Compound	Symmetry	Functional	Reflectance (450 nm) [%]	Reflectance (550 nm) [%]	Reflectance (633 nm) [%]	Reflectance (650 nm) [%]
Ca2MgZn4Ga3	P-4m2	r2SCAN meta-GGA	55	54	48	49